Formula, Space group, Case, Functional, Remark, Result, experimental value
NbSe5, Cmcm, -, PET-OMAD-S (machine-learned potential), doubtful: it includes the strain energy of another functional's geometry, formation enthalpy -0.47 eV/atom, -
SrCaSiO4, P21/m, "neutral Li interstitial, 28-atom cell, from the pure elements", LAK, doubtful: it includes the strain energy of another functional's geometry, E_form 1.67 eV, -
AlCuNiTi, -, "(110)-oriented slab, approx. thickness 8 Å, Co instead of the outermost Al", PBEsol, -, theoretical bandgap 0.00 eV, -
ScYLa2(11-20) slab, R3m, 5.3 Å thick layer, r2SCAN, -, mean nearest-neighbour (NN) spacing 3.343 Å; distance between the top and bottom atomic planes of the slab 3.716 Å; shortest nearest-neighbor distance 3.037 Å, -
HfCa6S8, Fm-3m, -, PBEsol, -, longitudinal sound velocity v_l (polycrystalline) 5.690 km/s; polycrystalline transverse sound velocity 3.379 km/s; Debye temperature from elastic constants 389.9 K, -
PtTiS2Se2, Pm, "neutral Pt_Se defect (next to 1 Pt and 2 Ti), supercell size: 24 atoms, reference: pure elements", rev-vdW-DF2, doubtful: it includes the strain energy of another functional's geometry, E_form 1.50 eV, -
NpSi, Cmcm, "(001) surface, 13.6 Å film", PBEsol, -, density of states N(E) averaged over approximately E_F ± 0.2 eV 2.119 states/eV per atom, -
In5PAs4(010) slab, Imm2, 10.7 Å thick layer, LDA, -, conduction band minimum below the vacuum level 4.48 eV, -
PdAu2In, I-4m2, -, r2SCAN, -, lattice parameter along the a axis 4.169 Å; cell parameter along the c axis 8.035 Å, -
rock-salt CdS, Fm-3m, -, HSE06, -, longitudinal sound velocity v_l (polycrystalline) 4.707 km/s; polycrystalline transverse sound velocity 2.524 km/s; Debye temperature from elastic constants 307.8 K, "CdS (hexagonal, point group 6mm, P63mc): longitudinal speed of sound 4500 m/s (single crystal, extensional mode); CdS (wurtzite, P63mc): transverse speed of sound 1.84 km/s, Debye temperature 215 K (calorimetric, low-temperature limit)"
Sn4CdTe5, I4/mmm, -, BEEF-vdW, doubtful: it includes the strain energy of another functional's geometry, formation enthalpy -0.28 eV/atom, -
Ag2ThBa2Se5(010) slab, C2/m, 4.3 Å thick layer, HISS, -, ionization energy 5.65 eV, -
orthorhombic perovskite zinc metagermanate, -, -, LDA, doubtful: it includes the strain energy of another functional's geometry, formation enthalpy -1.83 eV/atom, -
D024 Pt3Ti, -, -, r2SCAN+rVV10, -, density of states N(E) averaged over approximately E_F ± 0.4 eV 0.493 states/eV per atom, -
La8As3PSe4, R-3m, "Hf_La defect (next to 2 As, 1 P and 3 Se), 1 in every 16 substituted", BEEF-vdW, -, density of states N(E) averaged over approximately E_F ± 0.4 eV 0.516 states/eV per atom, -
Po, Pm-3m, "(311) surface, 6.0 Å film", PBEsol, -, γ_surf 0.33 J m-2, -